Calculated properties

Formula; Space group; Case; Theory; Remark; Result
TaNb2Se6H3; #8; -; rVV10; -; lowest optical phonon at the zone centre (negative if imaginary) 116.6 cm⁻¹
MgSiPAs; I212121; -; DFT-HSE06; -; formation energy -0.4 eV/atom
Hf2TiCN; #160; -; SCAN; -; computed band gap 0.0 eV
YInO3; Pnma; -; SevenNet-0 (machine-learned potential); -; bulk modulus 139 GPa
BaZnTe2O7; #40; -1% (001) biaxial strain; DFT-PBEsol; -; "energy relative to the unstrained cell 1.727 meV/atom; mean in-plane stress, positive in tension -1.979 GPa"
TaAlCu4; F-43m; -; MS1; -; density of states within about 0.2 eV of the Fermi level 0.825 states/eV per atom
HfPtS2Se2; #156; -; HSE06+D3(BJ); doubtful: it includes the strain energy of another functional's geometry; formation energy -1.1 eV/atom
NiCu2Al; #216; -; DFT-PBEsol; -; bulk modulus 169 GPa